DFT results

Calculations on interstitial As in zinc-blende GaP (F-43m) with DFT-HSE06 (remark: the guest may have taken a host atom's site) yield a distance from the As atom to its nearest neighbour, Ga (charge 0) of 2.39 Å.